DFT results

Within CCSD(T) with measured sublimation enthalpies and rev-vdW-DF2's formation energy of the solid, the reaction Ir(EtCp)(cod)(g) + AlH3(N(CH3)3)(g) → IrAl(s) + cyclo[C(CHCH3)CHCHCHCH](g) + 5 C2H4(g) + HCN(g) + 2 H2(g) (cod: 1,5-cyclooctadiene) is found to have a change in enthalpy on reaction, ΔH, at 298 K of 3.09 eV.
A Ge atom (bonded to 3 Si at 2.43 to 2.65 Å and 1 Ge at 2.46 Å; 2.0 Å from the defect's centre; 5.8 Å into the Si0.75Ge0.25 from the interface) at a Si vacancy (charge -1; spin moment 1 μB; 4.8 Å into the Si0.75Ge0.25 from the interface) in a stack of SiO₂ on Si₀.₇₅Ge₀.₂₅(001) pseudomorphic to Si was studied in PBEsol ΔSCF on HSE06 geometries (remark: atoms' shifts narrowly missed their lab check; one small model of the interface; the alloy is an ordered stand-in; not converged with the cell's size), where its initial-state contribution to the Ge 2p core-level shift relative to the mean line position inside defect-free Si₀.₇₅Ge₀.₂₅ equals -0.22 eV.
Within HISS, Au at the Si position in beta-Si₃N₄ (P6₃/m, No. 176) (N↑ − N↓ equivalent to 2 μB at q = +1 and 1 μB at q = 0) (remark: the spin is unsure; such barriers missed their lab check, and real ones can be far lower) is found to have a classical hole capture barrier at charge 0 from the configuration coordinate diagram of 0.00 eV and a Marcus barrier for valence-band hole capture by the 0 charge state of 0.00 eV.
A Ga atom (neighbours O at 1.80, 1.85, 1.91 and 1.92 Å; nearest metal Zn at 2.81 Å; 4.33 Å from the defect) at an O vacancy (charge +1; the missing O was bonded to 3 In; nearest metals In at 2.0 Å, In at 2.3 Å, In at 2.4 Å, Ga at 3.3 Å and Ga at 3.7 Å) in amorphous InGaZnO₄ with a low mass density of 4.75 g cm⁻³ was studied in DFT-r2SCAN (remark: a learned potential made the glass; this form is never the stable one in HSE06), where its integrated s spin density within the atom's PAW sphere equals 0.005 electrons, its p-electron spin moment of the atom within its PAW sphere equals 0.008 electrons and its l = 2 spin population in the atom's PAW augmentation sphere equals 0.002 electrons.
Al1 Rh1 (Pm-3m, No. 221) was studied in RPBE + defect scattering theory (remark: not checked against measurements; may not be converged with the cell's size), where its Δρ0 per at.% excess Rh, Al-vacancy-compensated, dilute limit equals 9.14 μΩ-cm and its Δρ0 per at.% excess Al, Rh-vacancy-compensated, dilute limit equals 9.70 μΩ-cm.
the gas-phase reaction HfBr(OMe)3 → HfBr(OMe)2 + OMe was studied in PBE0-D3(BJ), where its reactant Hf-O distance to the leaving group equals 1.896 angstrom, its sum of Wiberg-Mayer bond orders to the leaving ligand equals 1.03, its relaxed force constant of the dissociating bond equals 435 N/m, its net Bader charge on the leaving group in the reactant equals -0.64 e and its unrelaxed electronic dissociation energy equals 517 kJ mol⁻¹.
Within DFT-PBEsol, wurtzite Al₀.₆₇Sc₀.₃₃N containing 12.5 at.% gadolinium relative to total cations (zero external stress, random alloy modelled by one Al₂₆Sc₁₆Gd₆N₄₈ SQS) (remark: the same calculation in HSE06 missed its lab check; 4f levels left out) is found to have a theoretical VBM–CBM gap (counting any defect levels) of 2.87 eV.
planar-constrained hexagonal h-AlN with 50% of the cations replaced by Sc (in-plane lattice fixed to that of wurtzite (0001) at -1% biaxial strain, one Al₂₄Sc₂₄N₄₈ special quasirandom structure) was studied in r2SCAN+rVV10 (remark: not checked against measurements), where its relative energy with respect to the wurtzite film equals 123.5 meV per formula unit.
Within PBEsol ΔSCF on r2SCAN+rVV10 geometries, a surface N atom (bonded to 2 H and Al, and to Si of the adsorbate; 0.1 Å above the adsorbate-free surface's top heavy atom) beside the adsorbed product of the step N-H* + SiH2Cl2 → N-SiH2Cl* + HCl on AlN(10-10) fully covered with Al-NH₂ and N-H groups (one NH₂ per top Al, one H per top N) (adsorbed at an areal density of 1.08/nm²) (remark: its lab check passed, but had no case like this; the product may have lower forms) is found to have a N 1s binding energy (referenced to the vacuum level of the adsorbate-free surface, calibrated to one measured line) of 403.24 eV and a N 1s BE shift from the substrate signal of 2.30 eV.
the gas-phase reaction TeCl(NMe2) → TeCl + NMe2 was studied in a collision-limit estimate on ωB97M(2)//PBE0-D3(BJ) (remark: not checked against measurements; spin-orbit coupling is treated only roughly), where its upper limit of log10 k∞ (k∞ in s⁻¹) at 200 °C equals -4.0, its upper limit of log10 k∞ (k∞ in s⁻¹) at 300 °C equals -0.1 and its upper limit of log10 k∞ (k∞ in s⁻¹) at 400 °C equals 2.6.
polar orthorhombic (Pca21) Hf₀.₅Zr₀.₅O₂ with Al on 18.8% of the cation sites and compensating vacancies on 4.69% of the O sites (zero external stress, random alloy modelled by one Hf₁₃Zr₁₃Al₆O₆₁ SQS) was studied in r2SCAN+rVV10, where its mean qB(Al) equals 2.58 e, its mean qB(Hf) equals 2.71 e, its mean qB(Zr) equals 2.69 e and its mean qB(O) equals -1.40 e.
the gas-phase ligand exchange SiH3N(CH3)2 + SiH3N(CH3)2 → SiH2(N(CH3)2)2 + SiH4 was studied in ωB97M-V//ωB97X-D3(BJ) (remark: not checked against measurements), where its ΔH‡(298 K) relative to separated reactants on the singlet surface equals 68.6 kJ mol⁻¹.